First-principles data

With DFT (r2SCAN), we obtain for tetragonal Bi₂SnNa (P4/mmm) (remark: doubtful: the cell and its end members may not have kept one structure) an energy of mixing from NaSn3 and NaBi3 in the Pm-3m structure of -7.583 meV/atom.